Simulation summary

When LaCoRhPt3 (Imma) is calculated with SevenNet-l3i5 (machine-learned potential) (remark: not the ground state), the bulk modulus is 170 GPa.
We ran SevenNet-0+D3(BJ) (machine-learned potential) on ScSeF (C2/m) (on the lattice of InSeF) and found that its bulk modulus is 31 GPa.